Calculated properties

We ran r2SCAN on r2SCAN+rVV10 geometries on a surface Ga atom (bonded to 3 N, and to O of the adsorbate; level with the adsorbate-free surface's top heavy atom; Ga-N 1.85 to 1.98 Å, Ga-adsorbate O 1.89 Å) beside reacted hexafluoroacetylacetone (enol) (split into C5HF6O2 (on Ga and N) and H (on N)) on bare GaN(10-10) (coverage 1.01 per nm²) (remark: other products may be lower) and found that its Bader effective charge of gallium in the ground state is 1.69 e and its atoms-in-molecules (AIM) charge on Ga with the core vacancy present and its charge counted is 2.02 e.
When Mg on Ga's site next to Si on As's site in zinc-blende GaAs (space group F-43m) (charge 0, atom: Ga with 1 Si at 2.38 Å and 3 As at 2.45 to 2.51 Å, 2.4 Å from the defect) is calculated with r²SCAN, the ground-state partial charge on gallium from Bader analysis is 0.49 e and the Δq_Bader(Ga) relative to the pristine bulk is -0.18 e.